Computed values

r2SCAN+rVV10//rev-vdW-DF2 run on BCl3 adsorbed on the Rh (100) facet (remark: the same calculation in rev-vdW-DF2 missed its lab check) finished: adsorption energy (negative if bound) = -2.02 eV, formation energy (against HCl(g), BH3(g) and H2(g)) = -4.43 eV
RPBE-D3//r2SCAN+rVV10 run on acetylacetone (enol) adsorbed on amorphous Si3N4 with 4.3 F and 4.3 NH per nm², non-dissociative adsorption, θ = 0.86 nm⁻² (remark: not checked against measurements; one small patch, and a learned potential made the glass; the surface is metastable, as it has a lower form) finished: adsorption energy (negative if bound) = -0.77 eV
r2SCAN+rVV10 run on MoO2Cl2 adsorbed on bare tetragonal SrTiO3(001) with SrO termination, non-dissociative adsorption, θ = 0.83 nm⁻² (remark: not checked against measurements; the real surface's reconstruction is left out) finished: adsorption energy (negative if bound) = -3.87 eV
r2SCAN+rVV10 run on B2H6 on hydroxylated monoclinic HfO2(001) with 7.6 bridging OH per nm², non-dissociative adsorption, θ = 0.95 nm⁻² (remark: not checked against measurements; at best metastable, as a reacted form is lower in r2SCAN+rVV10) finished: adsorption energy (negative if bound) = -0.43 eV
RPBE//rev-vdW-DF2 run on SiH3Cl adsorbed on Si-terminated PtSi(011) (axes b < a < c) precovered with 4.4 PF3 per nm², slab area 1.58 × 10⁻¹⁴ cm² per cell (remark: the same calculation in rev-vdW-DF2 missed its lab check on clean surfaces; the layer rearranges into a lower form than its reference; the search may have missed a lower arrangement of the layer) finished: adsorption energy (negative if bound) = 0.18 eV, change in adsorption energy from the clean surface (positive if weaker) = -0.01 eV
RPBE//rev-vdW-DF2 run on NH3 adsorbed on Mo(110) precovered with 1.1 PhMe per nm², slab area 1.75 × 10⁻¹⁴ cm² per cell (remark: the same calculation in rev-vdW-DF2 missed its lab check on clean surfaces) finished: adsorption energy (negative if bound) = -0.46 eV
rev-vdW-DF2 run on Hhfac adsorbed on Ir(100), Hhfac: hexafluoroacetylacetone (enol) (remark: this method missed its lab check) finished: adsorption energy (negative if bound) = -2.43 eV, formation energy (against H2O(g), CH4(g), HF(g) and H2(g)) = 7.32 eV
HSE06-D3//r2SCAN+rVV10 run on acetic acid adsorbed on diamond(111), with one H on each top C atom, non-dissociative adsorption, θ = 1.14 nm⁻² (remark: not checked against measurements) finished: adsorption energy (negative if bound) = -0.27 eV
RPBE//rev-vdW-DF2 run on NiCp(NO) adsorbed on Si-terminated NiSi2(111) precovered with 15.6 Si per nm², slab area 1.15 × 10⁻¹⁴ cm² per cell (remark: the same calculation in rev-vdW-DF2 missed its lab check on clean surfaces; the surface itself rearranges) finished: adsorption energy (negative if bound) = -0.05 eV, change in adsorption energy from the clean surface (positive if weaker) = 0.14 eV
HSE06-D3//r2SCAN+rVV10 run on SiHCl3 adsorbate on the clean (110) face of rutile-structured TiO2, non-dissociative adsorption, θ = 0.87 nm⁻² (remark: not checked against measurements; depends on the slab's thickness; at best metastable, as a reacted form is lower in r2SCAN+rVV10) finished: adsorption energy (negative if bound) = -0.99 eV
RPBE-D3//r2SCAN+rVV10 run on GaMe3 adsorbed on fluorinated monoclinic ZrO2(001), with 7.5 bridging F per nm², coverage 0.93 per nm², intact (remark: not checked against measurements) finished: adsorption energy (negative if bound) = -0.63 eV
optB88-vdW//rev-vdW-DF2 run on atomic I on CsCl-type RuSi (110), Ru/Si termination, O precoverage 12.3 nm⁻², slab area 0.97 × 10⁻¹⁴ cm² per cell (remark: the same calculation in rev-vdW-DF2 missed its lab check on clean surfaces; the surface itself rearranges; the layer rearranges into a lower form than its reference; the layer has a lower arrangement that the search missed; the search may have missed a lower arrangement of the layer; may include a further rebuilding of the surface) finished: adsorption energy (negative if bound) = -2.25 eV, change in adsorption energy from the clean surface (positive if weaker) = 0.42 eV
RPBE//rev-vdW-DF2 run on SiCl2 on Ni-terminated δ-Ni2Si(100) (b < a < c setting) with 13.4 Si nm⁻² preadsorbed, slab area 1.05 × 10⁻¹⁴ cm² per cell (remark: the same calculation in rev-vdW-DF2 missed its lab check on clean surfaces; the surface itself rearranges; the layer rearranges into a higher form than its reference, and a lower one may exist) finished: adsorption energy (negative if bound) = -1.56 eV, change in adsorption energy from the clean surface (positive if weaker) = 0.31 eV
rev-vdW-DF2 run on CH3CHCH2 on the Al-terminated (110) surface of D0₂₃ ZrAl3 (remark: this method missed its lab check) finished: adsorption energy (negative if bound) = -0.94 eV, formation energy (against CH4(g) and H2(g)) = 1.89 eV
RPBE//rev-vdW-DF2 run on Ni(dmap)2 adsorbed on Al/Ni-terminated NiAl(110) precovered with 2.4 CH3 per nm², 1.64 nm² cell, dmap: 1-dimethylamino-2-propoxide (remark: the same calculation in rev-vdW-DF2 missed its lab check on clean surfaces) finished: adsorption energy (negative if bound) = 0.17 eV, change in adsorption energy from the clean surface (positive if weaker) = 0.46 eV
optB88-vdW//rev-vdW-DF2 run on Hhfac adsorbed on Al/Cu-terminated θ-CuAl2(101), Hhfac: hexafluoroacetylacetone (enol) (remark: the same calculation in rev-vdW-DF2 missed its lab check) finished: adsorption energy (negative if bound) = -2.05 eV, formation energy (against H2O(g), CH4(g), HF(g) and H2(g)) = 7.49 eV
optB88-vdW//rev-vdW-DF2 run on N(CH3)2-precovered (3.7 nm⁻²), Si-terminated Mo3Si(110) with adsorbed SiH2Cl2, slab area 1.35 × 10⁻¹⁴ cm² per cell (remark: the same calculation in rev-vdW-DF2 missed its lab check on clean surfaces; the layer rearranges into a higher form than its reference, and a lower one may exist; the search may have missed a lower arrangement of the layer) finished: adsorption energy (negative if bound) = -1.26 eV
RPBE-D3//r2SCAN+rVV10 run on Pt(MeCp)Me3 adsorbed on a free monolayer of WSe2, non-dissociative adsorption, θ = 0.66 nm⁻² (remark: not checked against measurements) finished: adsorption energy (negative if bound) = -0.71 eV
ωB97M-V//r2SCAN+rVV10 run on atomic N adsorbed on GaAs(100)-(2×2), ending in As dimers with one H each, coverage 0.78 per nm² (remark: not checked against measurements; at best metastable, as a reacted form is lower in r2SCAN+rVV10; a bond of the surface opens) finished: adsorption energy (negative if bound) = -3.72 eV, adsorption energy (against half a free N2 molecule) = 1.29 eV
r2SCAN+rVV10//rev-vdW-DF2 run on atomic Cl adsorbed on Si-terminated MnP-type RhSi(011) (axes b < a < c) precovered with 20.2 Rh per nm², 1.58 nm² cell (remark: the same calculation in rev-vdW-DF2 missed its lab check on clean surfaces) finished: adsorption energy (negative if bound) = -4.09 eV, change in adsorption energy from the clean surface (positive if weaker) = -0.36 eV
RPBE//rev-vdW-DF2 run on AlH2I adsorbed on Al/Cu-terminated η2-CuAl(001) (axes b < c < a) (remark: the same calculation in rev-vdW-DF2 missed its lab check) finished: adsorption energy (negative if bound) = -1.69 eV, formation energy (against Al(s), HI(g) and H2(g)) = -1.80 eV
rev-vdW-DF2 run on ZyALD (CpZr(NMe2)3) on clean Cu(100), non-dissociative adsorption, θ = 0.99 nm⁻² (remark: the same calculation in r2SCAN+rVV10 missed its lab check) finished: adsorption energy (negative if bound) = -1.29 eV
r2SCAN+rVV10//rev-vdW-DF2 run on SiH2I2* on Co/Si-terminated CoSi(100) with 1.9 EtCp/nm², slab area 1.56 × 10⁻¹⁴ cm² per cell (remark: the same calculation in rev-vdW-DF2 missed its lab check on clean surfaces; it may split as it lands; the slab's lower magnetic state isn't used) finished: adsorption energy (negative if bound) = -2.55 eV
r2SCAN+rVV10//rev-vdW-DF2 run on IrF6/IrSi(011) (b < a < c setting, Si-terminated) with 19.1 Ir/nm² preadsorbed, slab area 1.57 × 10⁻¹⁴ cm² per cell (remark: the same calculation in rev-vdW-DF2 missed its lab check on clean surfaces) finished: adsorption energy (negative if bound) = -3.00 eV